MeOH adsorbed on hydroxylated monoclinic HfO2(-111), with 2.3 terminal OH and 2.3 bridging OH per nm², molecular adsorbate, areal density 0.76 nm⁻² by r2SCAN+rVV10 -> shortest O-Hf bond length between adsorbate and surface 2.28 angstrom, shortest O-H···O hydrogen bond length, from the adsorbate's H to the acceptor 1.61 angstrom, largest change in O–H bond distance upon adsorption 0.047 angstrom, largest change in C–O bond distance upon adsorption 0.014 angstrom, largest change in C–H bond distance upon adsorption -0.007 angstrom